Calculated properties

crystal  case  functional  remark  result
Cl at the fcc Cu Σ7(111) twist grain boundary  1.16 nm² per solute atom  RPBE  the same calculation in r2SCAN missed its lab check  energy change on moving the solute from a substitutional site in bulk Cu to the most stable segregation site -0.50 eV
In at the coincidence interface of Cu(111) with Ti-terminated TiN(111)  substituting for Cu 1.1 Å from the interface plane, one solute atom per 0.66 nm², matched at 4:3 surface cells, rotated by 30°, TiN strained by -2.4% and -2.4%  r2SCAN  not checked against measurements; an idealized interface, with no sites tried inside the TiN  solute binding energy relative to a substitutional site in bulk Cu, negative if bound -0.15 eV
Si at the coincidence interface of Cu(111) with N-terminated WC-type TaN(0001)  substituting on the most compressed Cu site, one solute atom per 0.66 nm², matched at 4:3 surface cells, rotated by 30°, TaN strained by -0.6% and -0.6%  r2SCAN  not checked against measurements; an idealized interface, with no sites tried inside the TaN  solute binding energy relative to a substitutional site in bulk Cu, negative if bound -0.50 eV
Re at the Cu(111)/β-Si3N4(0001) coincidence interface  Γ = 1/0.50 atoms/nm², 9:1 interface supercell, twisted by 0°, Si3N4 lattice strained -0.3% and -0.3%  r2SCAN  not checked against measurements; an idealized interface, with no sites tried inside the Si3N4  energy change on moving the solute from a substitutional site in bulk Cu to the most stable segregation site -0.49 eV
Pt impurity at the coincidence-matched Cu(111)/Ta(110) (bcc) heterointerface  1 solute per 0.78 nm², 14:10 surface unit cell match, twist angle 10.2°, Ta strain 3.1% and -2.7%  RPBE  not checked against measurements; an idealized interface, with no sites tried inside the Ta  energy change on moving the solute from a substitutional site in bulk Cu to the most stable segregation site -0.70 eV